First-principles data

According to revTPSS, ordered Ge$_{0.9375}$Si$_{0.0625}$ (Pm, #6) (under 3 GPa) has a calculated E$_{g}$ (direct) of 0.162 eV.
According to Tersoff (force field), GeSi$_{5}$ (C2/m, #12) (uniaxially strained by -4.5% along [010]) has an elastic strain energy of 18.07 meV atom⁻¹ and a uniaxial normal stress (compression negative) of -6.015 GPa.
According to PBE, Rb3Cl2Br (P-6m2) (+2.4% uniaxial strain along [0001], other dimensions held) has an elastic strain energy of 1.803 meV atom⁻¹ and a uniaxial normal stress (compression negative) of 0.682 GPa.
At the AM05 level, the copper gallium nitride Cu$_{3}$GaN (Pm-3m, #221) shows a lowest Γ-point phonon frequency excluding acoustic modes (imaginary reported as negative) of -33.88 cm⁻¹.
At the HSE06@PBE level, the lead zirconium oxide PbZrO$_{3}$ (P4mm, #99) shows a calculated E$_{g}$ (direct) of 3.683 eV.
According to PBEsol, Se$_{2}$TeZn$_{3}$ (P-3m1, #164) has a density of electronic states g(E) within roughly 0.2 eV on either side of the Fermi level of 0.255 states/eV per atom, a Hill-averaged shear modulus G$_{H}$ of 34.36 GPa, an E$_{VRH}$ of 89.53 GPa, a C11 of 118.2 GPa, a C12 of 56.17 GPa and a C13 of 51.61 GPa.
At the PBEsol level, ordered Mg$_{0.5}$Hg$_{0.5}$Te (P3m1, #156) (remark: doubtful; without LO-TO splitting) shows a highest Γ-point phonon frequency of 246 cm⁻¹.
According to GFN1-xTB (tight binding), the gallium aluminum phosphide Ga$_{2}$AlP$_{3}$ (P3m1, #156) has a volume of 22.1 Å³ per atom.